Simulation summary

SiO2 on (11-20) 4H-SiC, C atom (bonded to 3 C at 1.51 to 1.53 Å; 0.5 Å from the defect's centre; 6.4 Å into the 4H-SiC from the interface) at a Si vacancy (charge +2; 6.8 Å into the 4H-SiC from the interface) in a stack | HSE06 hybrid DFT (remark: one small model of the interface; atoms move off their sites) | carbon partial atomic charge (IAO scheme, ground state) 0.17 e